Computed values

Compound; Functional; Result
I4mm BaSrTi2O6(110) [perovskite (100)] on Fd-3m MgAl2O4(100), fit 2; r2SCAN+rVV10; minimum distance across the interface d_min 1.77 Å
NbP(101) grown on BaBiO3(10-1); r2SCAN+rVV10; "minimum distance across the interface d_min 1.61 Å; interface dipole barrier 0.139 eV"
Al(100) grown on Ba2OTe(001); r2SCAN+rVV10; "minimum distance across the interface d_min 2.90 Å; interface dipole barrier 1.30 eV"
Au(111) grown on HfSe2(0001); r2SCAN+rVV10; "minimum distance across the interface d_min 2.94 Å; interface dipole barrier 0.288 eV"
Fm-3m Ag(100) on P212121 BaSiO3(001); r2SCAN+rVV10; "minimum distance across the interface d_min 2.44 Å; interface dipole barrier 1.73 eV"
Hf(0001) grown on rhombohedral Al2O3(0001); r2SCAN+rVV10; "minimum distance across the interface d_min 2.23 Å; interface dipole barrier 1.46 eV"
V2AlC(0001) grown on MgGeAs2(001); r2SCAN+rVV10; "minimum distance across the interface d_min 2.39 Å; interface dipole barrier -0.151 eV"
C2/c LaNbO4(110) on Fd-3m Si(111), fit 2; r2SCAN+rVV10; minimum distance across the interface d_min 1.68 Å
Ag(111) grown on RbNdSe2(0001); r2SCAN+rVV10; "minimum distance across the interface d_min 3.49 Å; interface dipole barrier 2.33 eV"
Nb(111) grown on La2O2Se(0001); r2SCAN+rVV10; "minimum distance across the interface d_min 2.05 Å; interface dipole barrier 1.51 eV"
HfN(100) grown on HfSe2(0001); r2SCAN+rVV10; "minimum distance across the interface d_min 2.76 Å; interface dipole barrier -2.81 eV"
TmAu(110) grown on ScAl3N4(010) [wurtzite (11-20)]; r2SCAN+rVV10; "minimum distance across the interface d_min 2.14 Å; interface dipole barrier 0.389 eV"
Pt(100) grown on BaSiO3(001); r2SCAN+rVV10; "minimum distance across the interface d_min 2.10 Å; interface dipole barrier 2.64 eV"
MgCN2(01-12) grown on trigonal SiO2(10-10); r2SCAN+rVV10; minimum distance across the interface d_min 1.77 Å
Pm-3m MgAu(100) on C2/m MgMoO4(110); r2SCAN+rVV10; "minimum distance across the interface d_min 1.98 Å; interface dipole barrier 0.103 eV"
Cmcm YGe(001) on Pnma SrCO3(100); r2SCAN+rVV10; "minimum distance across the interface d_min 2.28 Å; interface dipole barrier 0.994 eV"
Cmcm TiSi2(010) on Pm-3m Ca3BiN(100); r2SCAN+rVV10; "minimum distance across the interface d_min 1.84 Å; interface dipole barrier 2.20 eV"
NdZn(110) grown on ZnO(11-20); r2SCAN+rVV10; "minimum distance across the interface d_min 2.24 Å; interface dipole barrier -1.16 eV"
R3m NiS(11-20) on I4/mmm Bi2O2Se(101); r2SCAN+rVV10; minimum distance across the interface d_min 1.93 Å
Al(110) grown on Tl2PtCl6(110); r2SCAN+rVV10; "minimum distance across the interface d_min 2.20 Å; interface dipole barrier -1.26 eV"
Fm-3m Al(100) on Pmn21 Te2SO7(010); r2SCAN+rVV10; "minimum distance across the interface d_min 1.80 Å; interface dipole barrier -2.25 eV"
PtCoO2(01-12) grown on PbZrO3(001); r2SCAN+rVV10; "minimum distance across the interface d_min 1.98 Å; interface dipole barrier 1.26 eV"
Na2Te(111) grown on Si(111); r2SCAN+rVV10; minimum distance across the interface d_min 2.68 Å
SrMg(111) grown on InGa3N4(010) [wurtzite (11-20)]; r2SCAN+rVV10; "minimum distance across the interface d_min 2.01 Å; interface dipole barrier -1.33 eV"